Computed values

r²SCAN run on CSc₂Se [R3̄m] finished: bulk modulus = 122 GPa
r²SCAN run on La₂P₂S₂Si [Imma] finished: bulk modulus = 73 GPa
r²SCAN run on beta-GaS [P63/mmc] finished: bulk modulus = 25 GPa [experiment: bulk modulus = 37 GPa]
r²SCAN run on Ca3MgTa2N6 [C2/m] finished: bulk modulus = 172 GPa